Rb2Ni3Se4 [Fmmm] | DFT-HSE06 | calculated Eg 1.74 eV
BaPt3Be2 [P6/mmm] | DFT-r2SCAN | r2SCAN resistivity of a square wire of width 8 nm at 300 K 8.6 μΩ·cm
PbSnTa2S4 [P-3m1] | DFT-r2SCAN | magnetization M 0.00 μB/atom
RbHf2N3 [I4/mmm] | DD-r2SCANH with spin-orbit coupling | calculated Eg 2.70 eV
TlZnCrO4(OH) [Pnma] | r2SCAN+rVV10 | magnetization M 0.00 μB/atom
LaMgSiB3 [P4/mmm] | DFT-r2SCAN | bulk resistivity at room temperature 13.6 μΩ·cm
CaP2O6 [C2/m] | DFT-r2SCAN | electronic contribution to the dielectric constant 2.29 | frequency of the lowest Γ-point optical mode -94 cm-1 | highest zone-centre vibrational frequency including the LO shift 1390 cm-1
PbSnF6 [R-3] | DFT-r2SCAN | calculated direct band gap 6.02 eV
Li2SnO2 [P21/m] | optB86b-vdW | atomic volume 13.8 Å^3/atom
ScZnGe [Pnma], wavelength: 633, thickness: 10 | PBE, from the optical spectrum | intraband plasma frequency 3.08 eV
Li12SnSb3 [Pm-3m] | DFT-r2SCAN | ρ_calc 3.34 g/cm³ | E_compound − E_competing phases 31 meV atom⁻¹ | cohesion energy 2.49 eV atom⁻¹ | D(EF) 0.30 per eV per atom
Te2O3F2 [P-1] | r2SCAN+D4 | total (electronic + ionic) dielectric constant 14.1
CaIn2Te [I4/mmm] | DFT-PBEsol | ρ_calc 5.47 g/cm³ | D(EF) 0.42 per eV per atom
AgSb5S8 [P-1] | DFT-HSE06 | calculated direct band gap 1.46 eV | calculated fundamental gap including spin–orbit effects 1.40 eV
NiSi3P4 [P-43m] | DFT-r2SCAN | ρ_calc 3.20 g/cm³ | E_compound − E_competing phases 17 meV atom⁻¹ | cohesion energy 4.31 eV atom⁻¹
GeSb2Se4 [R-3m] | DFT-r2SCAN | atomic volume 26.8 Å^3/atom
Ba2PtIrN2 [P42/mnm] | DFT-r2SCAN | ΔHf -0.75 eV atom⁻¹
SrCa3N2Br2 [Pm] | DFT-HSE06 | calculated direct band gap 3.31 eV
RbW4S8 [P-1] | r2SCAN+rVV10 | ΔHf -0.90 eV atom⁻¹
NaAlTe2 [I4/mcm] | DFT-PBE | ΔHf -0.68 eV atom⁻¹
SrIn3Ge [I4mm] | DFT-r2SCAN | atomic volume 27.7 Å^3/atom
SrTaN2 [R-3m] | a learned potential, at 300 K with vibrations, on a structure that the potential relaxed and DFT didn't | vibrationally corrected equilibrium volume at 300 K (machine learning interatomic potential) 13.20 Å^3/atom
Zr3InC [Pm-3m] | DFT-r2SCAN | ρ_calc 6.98 g/cm³ | cohesion energy 6.06 eV atom⁻¹ | D(EF) 0.45 per eV per atom
Cd3Ti4S8Cl6 [C2/m] | r2SCAN+D4 | calculated Kane energy at the minimum direct band gap 0.00 eV
NbOClF [C2] | DFT-HSE06 | calculated Eg 1.73 eV
ThGeSe [Imm2] | r2SCAN+rVV10 | magnetization M 0.00 μB/atom
RhIrBe2 [Fm-3m] | DFT-r2SCAN | ΔHf -0.61 eV atom⁻¹
Tl2HgSnSe4 [I-42m] | r2SCAN+rVV10 | ρ_calc 7.76 g/cm³ | E_compound − E_competing phases -14 meV atom⁻¹ | cohesion energy 2.90 eV atom⁻¹ [experiment: density 7.7871 g/cm³ (tetragonal, X-ray density)]
yttrium fluoroselenide (YSeF) [P63/mmc] | r2SCAN with independent particles and HSE06's gap | ε∞ (IPA) 4.92 | Abbe number 12.9 | polarization anisotropy of the absorption onset 0.34 eV | photovoltaic efficiency limit for an absorber thickness of 500 nm 0.7 % | absorption coefficient at 589 nm 0.00 per μm
Ti2MoB2 [Cmmm] | DFT-PBEsol | logarithmic average phonon frequency ω_log 27.6 meV | defect-free London length λL 41 nm | coherence length ξ of the defect-free superconductor 561 nm | relative width of the superconducting gap distribution on the Fermi surface 76 % | λ × mean-squared phonon energy 507 meV² | thermodynamic critical field Hc at 0 K 11 mT
two-layer pseudowollastonite (CaSiO3) [C2/c] | DFT-HSE06 | total (electronic + ionic) dielectric constant 9.6 [experiment: static permittivity 6.82 (α, ceramic, microwave frequency)]
CaPd2Si2 [I4/mmm] | DFT-r2SCAN | photon-energy span of the hyperbolic band 0.00 eV | L* 81 | minimum plasma frequency over polarization directions 5.19 eV | plasmonic figure of merit −ε′/ε″ at 633 nm 0.92 | optical reflectivity at a wavelength of 633 nm 67 % | luminous transmittance in daylight (10 nm film) 44 %